With PW91, we obtain for Sr₃NAs (space group Pnma) a harmonic average of the effective mass of holes over crystal directions of 0.445 m₀. Calculations on PtNiSi₂ (space group Pm) with PET-OMat-S (machine-learned potential) yield a cell volume per atom of 13.3 Å3/atom. With GGA-PBEsol, we obtain for ordered Mg₀.₅Zn₀.₅O (space group R3m) ((0001)-plane biaxial strain: +2.4%, cell clamped out of plane) (remark: doubtful) a harmonic average of the effective mass of holes over crystal directions of 0.658 m₀. Calculations on RuFe3C4 (space group R3) with PET-OMat-S (machine-learned potential) yield a Voigt–Reuss–Hill shear modulus of 116.0 GPa, a Young's modulus (Voigt–Reuss–Hill average) of 292.0 GPa, an elastic tensor component C11 of 390.0 GPa, an elastic tensor component C12 of 120.9 GPa, an elastic tensor component C13 of 76.72 GPa and an elastic tensor component C33 of 489.9 GPa.